DFT results

- Ca2Zn2OSe2F2 [#139]: r2SCAN (remark: doubtful) directionally averaged hole effective mass (harmonic mean) 1.099 m0
- AlPbO3 [#162]: MS-PBEl (remark: doubtful: the gap is so narrow that the bands may be inverted) directionally averaged hole effective mass (harmonic mean) 0.101 m0
- ordered AlP0.8Sb0.2 [#8]: PBEsol directionally averaged hole effective mass (harmonic mean) 0.339 m0, Hill shear modulus 41.38 GPa, aggregate Young's modulus Y (VRH) 105.5 GPa, Poisson's ratio (Voigt–Reuss–Hill average) 0.275, Vickers hardness HV from an empirical formula 6.248 GPa
- In2Ga2S3Se [Cm]: LDA directionally averaged hole effective mass (harmonic mean) 0.269 m0
- ZnSc4As4S [#160]: AM05 directionally averaged hole effective mass (harmonic mean) 2.144 m0
- SrHg3F8 [#221]: PBEsol (remark: doubtful) directionally averaged hole effective mass (harmonic mean) 2.451 m0
- RbIrS2 [P-3m1]: PBEsol directionally averaged hole effective mass (harmonic mean) 0.891 m0, Hill shear modulus 41.31 GPa, aggregate Young's modulus Y (VRH) 105.2 GPa, single-crystal elastic constant C11 160.0 GPa, single-crystal elastic constant C12 56.70 GPa
- ZnHg3SSeTe2 [#8]: HSE06 directionally averaged hole effective mass (harmonic mean) 0.105 m0, E_mix (ref. Hg4SSeTe2 and Zn4SSeTe2, both I-42m) 0.368 meV/atom
- SrAcInO4 [#107]: PBEsol directionally averaged hole effective mass (harmonic mean) 0.701 m0
- SrCaWMoO8 [#82]: r2SCAN (remark: doubtful) directionally averaged hole effective mass (harmonic mean) 2.370 m0
- Rb2NaAsBr2Cl4 [I4/mmm]: r2SCAN (remark: doubtful) directionally averaged hole effective mass (harmonic mean) 2.401 m0
- PbGaAlO4 [P4/nbm]: revTPSS directionally averaged hole effective mass (harmonic mean) 0.885 m0
- GaVO4 [#216]: LAK (remark: doubtful) directionally averaged hole effective mass (harmonic mean) 2.911 m0
- Ga6Se5S [#156]: r2SCAN directionally averaged hole effective mass (harmonic mean) 0.347 m0
- GdOH [P4/nmm]: r2SCAN (remark: doubtful) directionally averaged hole effective mass (harmonic mean) 1.034 m0
- SrLi2GeS2Se2 [#5]: r2SCAN+rVV10 directionally averaged hole effective mass (harmonic mean) 0.729 m0
- MgK2ZnH2F4 [I4/mmm]: r2SCAN directionally averaged hole effective mass (harmonic mean) 3.073 m0, highest Γ-point phonon frequency of the simulation cell 1757 1/cm
- RbCdIrCl6 [#149]: PBEsol (remark: doubtful) directionally averaged hole effective mass (harmonic mean) 2.664 m0
- Cu2TeI3Br3 [P1]: rVV10 (remark: doubtful) directionally averaged hole effective mass (harmonic mean) 0.653 m0
- Mg2Ge2PBi2As [C2]: r2SCAN (remark: doubtful: the gap is so narrow that the bands may be inverted) directionally averaged hole effective mass (harmonic mean) 0.074 m0
- KSrHgP [F-43m]: r2SCAN directionally averaged hole effective mass (harmonic mean) 0.274 m0
- MgZrIrGa [#216]: r2SCAN directionally averaged hole effective mass (harmonic mean) 0.528 m0
- YScCu2O2S2 [#99]: r2SCAN directionally averaged hole effective mass (harmonic mean) 0.891 m0
- KBC [#194]: LAK directionally averaged hole effective mass (harmonic mean) 0.521 m0